First-principles data

HSE predicts that FeSrBaO4 [Cmcm] has a calculated band gap of 0.0 eV.
r2SCAN shifted to the HSE06 gap+SOC gives bismuth selenoiodide [Pnma] a refractive index at long wavelengths of 3.33, an electronic permittivity of 11.1, a refractive index at 589 nm of 4.01, a birefringence at long wavelengths of 0.487, a birefringence at 589 nm of 0.585 and an onset of direct absorption at 1 per μm of 1.47 eV.